{"formula": "Nb3InB2", "sg": "P63/mmc", "xc": "r²SCAN", "avg. Bader charge (Nb) [e]": 1.23, "avg. Bader charge (In) [e]": -0.54, "avg. Bader charge (B) [e]": -1.58}